Computed values

Crystal; Symmetry; System; Method; Remark; Result; experimental value
La2YFe3Si6; C2/m; +1.12% shear strain between [100] and [010]; PET-OMAD-S (machine-learned potential); -; "E(ε) − E(0) 0.110 meV per atom; τ_shear 0.497 GPa"; -
Mg2CuAl; Amm2; -; r²SCAN+SOC; -; mean atomic volume 17.5 Å³/atom; -
WMo3Ru4; P-6m2; -; PBEsol; -; mean atomic volume 14.4 Å³/atom; -
In5AlP6; P3m1; -; HSE06; -; "calculated smallest direct gap 1.735 eV; hole effective mass mh* harmonically averaged over directions 0.263 mₑ"; -
RbCsPdC2; P3m1; -; PET-OMAD-S (machine-learned potential); -; lowest optical phonon frequency at Γ (imaginary shown as negative) 36.41 cm⁻¹; -
InAlN2; I-42d; -1.5% uniaxial strain along [001], other dimensions held; vdW-DF-cx; -; "E(ε) − E(0) 1.873 meV per atom; uniaxial stress (+ tensile, − compressive) -3.097 GPa"; -
La3Te2S; P-3m1; -; r²SCAN+SOC; -; near-Fermi-level density of states (DOS, window half-width ≈ 0.2 eV) 0.673 states/eV per atom; -
Mg3Ir2RuIn3; P-62m; -; SevenNet-l3i5 (machine-learned potential); -; mean atomic volume 17.8 Å³/atom; -
Hf3VO8; Immm; -; HSE06; -; magnetic moment per atom 0.08 Bohr magnetons per atom; -
B19 VPt; Pmma; -; r²SCAN+SOC; -; near-Fermi-level density of states (DOS, window half-width ≈ 0.2 eV) 0.947 states/eV per atom; -
Ag3Sb; Pmmn; -; TASK; -; near-Fermi-level density of states (DOS, window half-width ≈ 0.4 eV) 0.179 states/eV per atom; -
AgAsO3; R-3; -; PBEsol; without LO-TO splitting; highest Γ-point phonon frequency 685 cm⁻¹; -
ZrZnCuIn; F-43m; -; r2SCAN; -; "electron-phonon coupling constant λ 0.405; electronic mean free path ℓ at room temperature 6.997 nm"; -
ZrTiAl6; P4/mmm; -; r2SCAN; doubtful; near-Fermi-level density of states (DOS, window half-width ≈ 0.2 eV) 0.525 states/eV per atom; -
Ba2SrCaSb2; P-4m2; -; PET-MAD-S 1.6 (machine-learned potential); -; lowest optical phonon frequency at Γ (imaginary shown as negative) 52.78 cm⁻¹; -
LiMgBi; R-3m; -; PBEsol; -; calculated band gap 0.71 eV; LiMgBi (antifluorite type, F-43m): band gap = 0.4 eV
ZnAlBO4; I-4; -1.6% biaxial strain in the (001) plane; HSE06; -; calculated band gap 6.14 eV; -
NbGe; P6_3/mmc; -; TM; -; mean atomic volume 17.7 Å³/atom; -
La4Al3GaO12; P-1; -; HSE06; -; calculated band gap 5.52 eV; -
ecandrewsite (zinc metatitanate); -; -; QSGW; -; calculated smallest direct gap 6.058 eV; band gap = 3.1 eV
RbNaS; P4/nmm; -0.5% uniaxial strain along [001]; PBEsol; -; "E(ε) − E(0) 0.072 meV per atom; uniaxial stress (+ tensile, − compressive) -0.122 GPa"; -
MoPt2Cu; Pmmm; -; LDA; -; "near-Fermi-level density of states (DOS, window half-width ≈ 0.2 eV) 0.757 states/eV per atom; mean carrier speed at the Fermi energy 4.335 10⁵ m/s"; -
epsilon-dititanium nitride; P4_2/mnm; -; PBEsol; without LO-TO splitting; highest Γ-point phonon frequency 658 cm⁻¹; -
ScHfAl; P4/nmm; on the lattice of ScHfSn; PBEsol; -; bulk resistivity at room temperature 66.9 uOhm cm; -